Computed values

r2SCAN+rVV10 gives BCl₃ on α-quartz SiO₂(0001) with a surface F density of 9.7 nm⁻² (coverage 0.70 per nm², intact) a closest-contact distance between adsorbate B and surface F atoms not bonded to each other of 2.96 angstrom and a maximum adsorption-induced B–Cl bond length change of 0.007 angstrom.